Simulation summary

At the MS-B86bl level, Cd$_{3}$Zn$_{2}$Se$_{2}$Te$_{3}$ (Imm2) (remark: doubtful: it includes the strain energy of another functional's geometry) shows a formation energy from the elements of -0.47 eV/atom.
According to PBEsol, a Ga dopant on an Al site (Ga$_{Al}$) (7-fold site) in SrY$_{2}$Ag$_{2}$Al$_{7}$ (R-3m) (1 out of 28) has an electronic density of states near the Fermi level (within about 0.4 eV) of 0.403 states/eV per atom.